First-principles data

r²SCAN+rVV10//PBE0-D3(BJ) run on gas-phase reaction Al(C2H5)2Cp → AlH(C2H5)Cp + C2H4 (remark: the same calculation in ωB97M-V missed its lab check) finished: 298 K enthalpy of reaction = 125.6 kJ mol⁻¹
r²SCAN+rVV10 run on α-Al2O3(0001), hydroxylated, 15.3 bridging OH groups/nm², reaction O-H* + SiMe3(NEt2) → O-SiMe3* + HNEt2 (first ligand exchange), 1.37 nm² cell finished: product-state bond length of the newly formed Si–O bond = 1.67 Å
DFT (LDA) run on layered hexagonal (held flat) AlN with Zn on 8.33% of the cation sites and Si on 8.33% of the cation sites, clamped to the wurtzite phase's (0001) plane at 0% biaxial strain, one quasi-random Al40Zn4Si4N48 cell (remark: the same calculation in HSE06 missed its lab check) finished: theoretical band gap Eg (counting any defect levels) = 3.35 eV
DFT-PBEsol run on Al3Y (P63/mmc), interstitial Al (remark: the same calculation in r2SCAN missed its lab check on diffusion in compounds) finished: basal-plane migration energy = 0.01 eV, Ea for diffusion in the a–b plane, formation energy included, stoichiometric material at 300 °C = 3.30 eV, migration barrier along c = 0.26 eV, Ea of diffusion along [001], formation energy included, stoichiometric material at 300 °C = 3.54 eV, migration barrier along the c axis relative to the lowest metastable state on the path = 0.26 eV
DFT-PBEsol run on Ti-doped polar orthorhombic HfO2 (Pca2₁) with Ti on 6.25% of cation sites, (111) film at +2% biaxial strain, one quasi-random Hf30Ti2O64 cell (remark: not checked against measurements) finished: cell length a = 5.280 Å, b-axis lattice parameter = 5.036 Å, c-axis lattice parameter = 5.055 Å
HSE06 on r²SCAN+rVV10 geometries run on Ge-substituted Hf0.5Zr0.5O2 with the tetragonal P42/nmc structure and an Ge cation fraction of 6.25%, clamped to the polar phase's (001) plane at -1% biaxial strain, in its own lowest orientation, one quasi-random Hf15Zr15Ge2O64 cell (remark: not checked against measurements) finished: theoretical band gap Eg (counting any defect levels) = 6.01 eV
scalar-relativistic r²SCAN run on pair of neutral Ga and Ba atoms in vacuum, lowest electronic state found, relative to the separate atoms (remark: not checked against measurements) finished: interaction energy ΔE_int at 1.3 Å = 57.75 eV, interaction energy ΔE_int at 1.4 Å = 39.68 eV, interaction energy ΔE_int at 1.5 Å = 27.27 eV, interaction energy ΔE_int at 1.6 Å = 18.71 eV, interaction energy ΔE_int at 1.8 Å = 8.647 eV, interaction energy ΔE_int at 2 Å = 3.718 eV
r²SCAN on r²SCAN+rVV10 geometries run on a-BN (sp²), one Ar atom, at one cell's lowest site, centred 3.05 Å from the nearest atom of the undisturbed glass, closest contact Ar to B 3.09 Å (remark: not checked against measurements; the glass is a bond-switching model) finished: energy of solution from the gas phase (negative if energetically favourable) = -0.01 eV